Q: What does HSE06 give for interstitial H near the SiO2/Si0.75Ge0.25(110) interface, with Si0.75Ge0.25 strained to match Si (depth 8.5 Å in Si0.75Ge0.25 (interface 2), 2-fold Si coordination for q = +1, 1-fold for q = -1) (remark: one site in one model; a metastable level; this method missed its lab check; includes rebonding)?
A: The vertical level above valence band of Si0.75Ge0.25 (charge +1 to 0) is 0.91 eV, the relaxation energy after the vertical transition (charge +1 to 0) is 0.20 eV and the mass-weighted displacement ΔQ between the charge states (+1/0) is 4.6 amu^½ Å.